Within r2SCAN, interstitial Cl in tantalum heminitride in P-31m (Cl in another low-energy site, 6×Ta + 1×N coordination, host N moved off the lattice sites, 2.06 Å away from the nearest ideal Ta site) is found to have a minimum Cl-Ta distance of 2.31 Å, a minimum Cl-N distance of 2.73 Å and a distance from Cl to the nearest N vacancy of 2.3 Å.